Calculated properties

## amorphous In-Zn oxide (In:Zn = 2:1), O atom (bonded to 2 In and 2 Zn; 3.51 Å from the defect) at interstitial H (charge +1; as a hydroxyl; nearest metals Zn at 2.4 Å, In at 2.7 Å, In at 2.7 Å, Zn at 2.8 Å and In at 2.9 Å)
HSE06 on r2SCAN geometries results
remark: such values missed their lab check; a learned potential made the glass; includes a lasting rearrangement of the glass; the sign means little, as η is near 1
quadrupole coupling C_Q of ¹⁷O: 3.34 MHz